Task: estimate the r²SCAN result for beta-Gd2B4O9.
Answer: elastic modulus c24 -35.4 GPa, elastic modulus c25 1.9 GPa, elastic modulus c26 -11.6 GPa, elastic modulus c34 -12.8 GPa, elastic modulus c35 -5.1 GPa and elastic modulus c36 -10.4 GPa

Q: What does r²SCAN give for SnCN2 (P63/mmc, hexagonal)?
A: The elastic modulus c11 is 75.1 GPa, the elastic modulus c12 is 43.8 GPa, the elastic modulus c13 is 54.5 GPa, the elastic modulus c33 is 130 GPa and the elastic modulus c44 is 16.3 GPa.

Task: estimate the r²SCAN result for the Fe-Ru-Ga compound FeRu5Ga4 (P4/mmm, tetragonal).
Answer: elastic modulus c11 330 GPa, elastic modulus c12 178 GPa, elastic modulus c13 177 GPa, elastic modulus c33 333 GPa, elastic modulus c44 132 GPa and elastic modulus c66 134 GPa

Task: estimate the r2SCAN+U result for Tutton's salt Rb2Fe(SO4)2·6H2O.
Answer: elastic modulus c44 9.5 GPa, elastic modulus c55 14.1 GPa, elastic modulus c66 6.9 GPa, elastic modulus c15 -6.6 GPa, elastic modulus c25 1.1 GPa and elastic modulus c35 -3.3 GPa

Task: estimate the r²SCAN result for the Ho-Hg compound HoHg3 (P63/mmc, hexagonal).
Answer: elastic modulus c11 91.2 GPa, elastic modulus c12 65.5 GPa, elastic modulus c13 53.9 GPa, elastic modulus c33 121 GPa and elastic modulus c44 20.9 GPa

Task: estimate the r²SCAN result for SbO2F (Cc, monoclinic).
Answer: elastic modulus c44 98.7 GPa, elastic modulus c55 116 GPa, elastic modulus c66 74.0 GPa, elastic modulus c15 62.6 GPa, elastic modulus c25 -50.6 GPa and elastic modulus c35 26.8 GPa

Task: estimate the r²SCAN result for the copper platinum gallium oxide CuPtGaO4 (Imma, orthorhombic).
Answer: elastic modulus c11 256 GPa, elastic modulus c12 112 GPa, elastic modulus c13 128 GPa, elastic modulus c22 293 GPa, elastic modulus c23 148 GPa and elastic modulus c33 241 GPa

Q: What does r2SCAN+U give for Ca3Cr3(PO4)4 (P-1)?
A: The elastic modulus c45 is -2.4 GPa, the elastic modulus c46 is 3.0 GPa and the elastic modulus c56 is -4.4 GPa.

Task: estimate the r2SCAN+U result for Mg(VO)2(PO4)2 (C2/m).
Answer: elastic modulus c44 20.3 GPa, elastic modulus c55 34.4 GPa, elastic modulus c66 83.7 GPa, elastic modulus c15 -6.2 GPa, elastic modulus c25 -3.0 GPa and elastic modulus c35 2.3 GPa

Task: estimate the r²SCAN result for the barium lutetium oxide Ba2Lu2O5 (P4/mmm, tetragonal).
Answer: elastic modulus c11 155 GPa, elastic modulus c12 145 GPa, elastic modulus c13 61.3 GPa, elastic modulus c33 135 GPa, elastic modulus c44 41.9 GPa and elastic modulus c66 82.2 GPa

Task: estimate the r2SCAN+rVV10 result for the strontium hafnium sulfide Sr2Hf3S8 (C2/m, monoclinic).
Answer: elastic modulus c44 29.7 GPa, elastic modulus c55 29.1 GPa, elastic modulus c66 7.8 GPa, elastic modulus c15 -0.1 GPa, elastic modulus c25 4.1 GPa and elastic modulus c35 -2.2 GPa

Q: What does r²SCAN give for the barium iridium silicide BaIr2Si9 (C2/c, monoclinic)?
A: The elastic modulus c11 is 251 GPa, the elastic modulus c12 is 68.8 GPa, the elastic modulus c13 is 77.5 GPa, the elastic modulus c22 is 238 GPa, the elastic modulus c23 is 65.9 GPa and the elastic modulus c33 is 267 GPa.

Task: estimate the r²SCAN result for the Sc-Ni-Ag compound Sc8Ni2Ag (C2/m, monoclinic).
Answer: elastic modulus c11 99.4 GPa, elastic modulus c12 48.4 GPa, elastic modulus c13 57.3 GPa, elastic modulus c22 115 GPa, elastic modulus c23 51.1 GPa and elastic modulus c33 88.5 GPa

Task: estimate the r²SCAN result for the Zr-Rh-Al compound Zr4RhAl (I422, tetragonal).
Answer: elastic modulus c11 170 GPa, elastic modulus c12 108 GPa, elastic modulus c13 92.5 GPa, elastic modulus c33 164 GPa, elastic modulus c44 37.0 GPa and elastic modulus c66 14.9 GPa

Task: estimate the r2SCAN+rVV10 result for InAsSe3S (P1).
Answer: elastic modulus c24 -1.0 GPa, elastic modulus c25 -0.1 GPa, elastic modulus c26 1.6 GPa, elastic modulus c34 2.0 GPa, elastic modulus c35 -1.9 GPa and elastic modulus c36 -0.5 GPa

Q: What does r2SCAN+rVV10 give for the barium iridium arsenide BaIrAs (P213, cubic)?
A: The elastic modulus c11 is 119 GPa, the elastic modulus c12 is 77.5 GPa and the elastic modulus c44 is 34.9 GPa.